- WPt8 (I4/mmm), (001) surface, 3.9 Å film: optPBE-vdW density of states within about 0.2 eV of the Fermi level 0.905 states/eV per atom